Computed values

Q: What does r2SCAN give for monoclinic Sc₈Sb₄Se₃ (space group C2/m)?
A: The magnetic moment is 0.00 μB/atom.

Task: estimate the r2SCAN result for orthorhombic Tc₃Si (space group Immm).
Answer: magnetic moment 0.00 μB/atom

Task: estimate the r2SCAN result for monoclinic Sr₃Bi₂Se₆ (space group C2/m).
Answer: magnetic moment 0.00 μB/atom

Task: estimate the r2SCAN+rVV10 result for monoclinic BaPd₂Bi₂ (space group P2₁/m).
Answer: magnetic moment 0.00 μB/atom

Task: estimate the r2SCAN result for tetragonal GdOs₂Al₂B (space group P4/mmm).
Answer: magnetic moment 1.20 μB/atom

Q: What does r2SCAN give for Zr2N (space group Pmmn)?
A: The magnetic moment is 0.00 μB/atom.

Q: What does r2SCAN give for La4Hf3O12 (space group R-3)?
A: The magnetic moment is 0.00 μB/atom.

Task: estimate the r2SCAN result for orthorhombic Zr₃BiN (space group Cmcm).
Answer: magnetic moment 0.00 μB/atom